Task: estimate the r2SCAN+rVV10 result for the etch step (*O)2SiCl2 + HF(g) → (*O)SiCl2F + *OH (HF breaking the Si-O back bond; once the site has reacted with 1 HCl) on α-cristobalite SiO2(101) with 4.9 single silanols per nm² (1.63 nm² cell) (remark: charges from the smooth valence density).
Answer: q_Bader(reacting Si) at the TS 3.11 e, q_Bader(reacting O) at the TS -1.55 e, q_Bader(reacting F) at the TS -0.79 e and q_Bader(reacting H) at the TS 0.69 e